Compound & Symmetry & Case & Functional & Remark & Result \\
\hline
Ge2PBr & - & sheet, +1% biaxial strain in its plane & LDA & doubtful & hole mass (harmonic mean over directions) 0.276 m_e \\
MoAg & R-3m & - & r2SCAN & doubtful & mean Fermi velocity 6.022 10⁵ m/s \\